the reaction CH3C* → CH2C* + H* on Si-terminated TiSi(210) (axes b < c < a) by r²SCAN+rVV10//rev-vdW-DF2 (remark: not checked against measurements) -> ΔE$_{rxn}$ (species adsorbed separately) 0.39 eV
4H-carborundum, complex formed by a N-on-C substitution and a Si monovacancy (NC–VSi), 4H polytype, charge -1, spin 1, on the hexagonal site of C and the quasi-cubic site of Si, about Cs symmetry, nucleus: N with 3 Si at 1.76 to 1.77 Å, part of the defect, 3.46 Å from the atom with the most spin by r²SCAN on HSE06 geometries (remark: in a test radical the isotropic part was over 25% off the all-electron value) -> ¹⁴N isotropic hyperfine coupling constant -0.80 MHz, nitrogen-14 anisotropic hyperfine parameter (A∥ − a)/2 -0.02 MHz
electron-impact ion-pair formation from gas-phase NBr$_{3}$ giving NBr$_{2}$⁺ and Br⁻ by B2GP-PLYP-D3(BJ)//ωB97X-D3(BJ) (remark: not checked against measurements) -> thermochemical threshold E$_{th}$(0 K) 7.41 eV
aqueous cleavage of the Si-N bond of Si(OPO(OH)2)(OH)2-NHSiH3 (a cluster model of nitride in phosphoric acid) by water (helped by H3PO4), with 3 extra explicit water molecules and 1 M etchant, via an associative route by r²SCAN-D4/SMD//B3LYP-D4 (remark: this method missed its lab check; ωB97M-V's Si-N barriers are far below those from measured etch rates) -> maximum Gibbs energy rise from the reactants or any minimum to a later transition state at 25 °C 21.7 kJ mol⁻¹, log10 of the Eyring rate constant per bond (s⁻¹) at 25 °C and 1 M etchant 9.0
CH$_{3}$N adsorbed at the (011) face of IrSi with Si termination (axis convention b < a < c) by RPBE//rev-vdW-DF2 (remark: the same calculation in rev-vdW-DF2 missed its lab check) -> formation energy referenced to gas-phase CH$_{4}$, NH$_{3}$ and H$_{2}$ 2.06 eV
GaN (wurtzite), Li content 12.5% and Hf content 25% of cation sites, single-domain, fully relaxed Ga$_{30}$Hf$_{12}$Li$_{6}$N$_{48}$ supercell, one special quasi-random structure by r2SCAN (remark: the same calculation in r2SCAN+rVV10 missed its lab check) -> piezoelectric strain constant d$_{33}$ 25.7 pm/V, piezoelectric strain constant d$_{31}$ -8.5 pm/V, piezoelectric strain constant d$_{15}$ -2.3 pm/V, thin-film piezoelectric coefficient d33,f along c, substrate-clamped 14.88 pm/V
a-In-Ga-O (cation ratio In:Ga = 1:1), 14 non-hydroxyl O atoms (those within 4 Å of the defect) at interstitial H (charge -1; as a hydroxyl; nearest metals In at 2.7 Å, In at 2.7 Å, Ga at 2.9 Å, In at 3.0 Å and In at 3.0 Å) by r2SCAN (remark: not checked against measurements; a learned potential made the glass; metals trap two of the electrons, and in HSE06 such forms are almost never as stable as charge +1; without the cell's charged background, about 0.2 eV higher per unit of positive charge) -> initial-state contribution to the mean oxygen 1s binding-energy shift from the same atoms in the absence of the defect -0.08 eV
adsorbate-free Cu (111) facet, C atom (bonded to F and 2 C, and to Cu of the surface; one of 2 alike) of intact adsorbed hexafluorobutadiene, coverage 1.14 × 10¹⁴ cm⁻² by r²SCAN ΔSCF on r²SCAN+rVV10 geometries (remark: not checked against measurements) -> core-level C 1s binding-energy shift (relative to C bonded to 2 C and F in gaseous C4F6, after adding the adsorbate-free surface's work function) -3.07 eV, initial-state part of the C 1s shift (relative to C bonded to 2 C and F in gaseous C4F6, after adding the adsorbate-free surface's work function) 0.30 eV, final-state (screening) part of the C 1s shift (relative to C bonded to 2 C and F in gaseous C4F6, after adding the adsorbate-free surface's work function) -3.37 eV
Si at Ti's lattice site in an m-HfO$_{2}$(001) stack between Ti$_{3}$AlC(001) electrodes, on a site coordinated to 4 Al + 1 C + 1 O in the electrode plane adjoining interface 1, at an areal concentration of 7.5×10¹³ cm⁻² by HSE06 (remark: one site in one model; includes another atom's leaving its site; run without spin; only its sign was checked against measurements) -> electron injection barrier shift (positive = EWF increase) 0.08 eV
t-hafnium dioxide, interstitial Cu atom ($\mathrm{Cu_{i}}$) by HSE06 (remark: this charge state isn't settled) -> distance between Cu and its nearest neighbor O in the +3 charge state 1.92 Å, distance between Cu and its nearest neighbor O in the +2 charge state 1.94 Å, distance between Cu and its nearest neighbor O in the +1 charge state 2.09 Å, distance between Cu and its nearest neighbor O in the -1 charge state 2.02 Å, distance between Cu and its nearest neighbor O in the -2 charge state 2.02 Å
chd (1,3-cyclohexadiene) adsorbed on Rh(111), 1.57 nm² cell, chd: 1,3-cyclohexadiene by optB88-vdW//rev-vdW-DF2 (remark: not checked against measurements) -> average binding energy per adsorbate at 0.6 per nm², with negative meaning bound -2.36 eV, average binding energy per adsorbate at 1.3 per nm², with negative meaning bound -2.32 eV, average binding energy per adsorbate at 1.9 per nm², with negative meaning bound -2.30 eV, average binding energy per adsorbate at 2.5 per nm², with negative meaning bound -2.24 eV
gas-phase oxidative addition Ru(acac)2(CO) + HCl → RuH(acac)2Cl(CO), acac: acetylacetonate by PBE0-D3(BJ)//ωB97X-D3(BJ) (remark: the same calculation in ωB97M-V missed its lab check on transition metals' reaction enthalpies; a species has a lower, rearranged form) -> ΔH$_{r}$(T = 298 K) 30.9 kJ mol⁻¹